Computed values

Formula	System	Theory	Remark	Energy difference between the polarities (polarized up minus down) [J/m²]
short-circuited metal-ferroelectric-metal capacitor of P4mm PbTiO3(001) with SrO-terminated SrRuO3(001) as the metal	17 cation planes thick, ending in TiO2, cubic perovskite SrRuO3 strained to fit the film, abrupt single-domain model, with Hf in place of all the outermost cations at its top interface	spin-polarized r2SCAN+rVV10 on geometries relaxed without spin	not checked against measurements	0.42
ferroelectric t-PbTiO3(001) (P4mm) between (001)-oriented platinum plates with no voltage across them	17 cation planes thick, ending in PbO, fcc Pt strained to fit the film, abrupt single-domain model, with Sr in place of all the outermost cations at its top interface	PBEsol on r2SCAN+rVV10 geometries	not checked against measurements	0.36
MFM capacitor of tetragonal (P4mm) BaTiO3 (001) with its TiC(001) top and bottom electrodes shorted	16 cation planes thick, ending in TiO2 below and BaO above, rock-salt TiC strained to fit the film, abrupt single-domain model	LDA on r2SCAN+rVV10 geometries	not checked against measurements; the electrode is strained by up to 8.2%	0.27
wurtzite Al0.67Sc0.33N(0001) capacitor with short-circuited Pt(111) electrodes	8 cation planes thick, ordered alloy with zigzag chains of the rarer cation, fcc Pt strained to fit the film, abrupt single-domain model, with 2/3 N added for each outermost cation at its top interface	PBEsol with a finer k-mesh on r2SCAN+rVV10 geometries	not checked against measurements; an electrode reconstructed	-0.64